Calculated properties

Task: estimate the PET-OMat-S (machine-learned potential) result for rhombohedral SbRhF6 (R-3, no. 148).
Answer: V/N 16.4 Å³ per atom